{"formula": "Cd3HgSeTe3", "sg": "Cm", "case": "(010) surface, 4.5-Å-thick slab", "xc": "DFT-r2SCAN", "specific surface energy [J/m^2]": 0.2}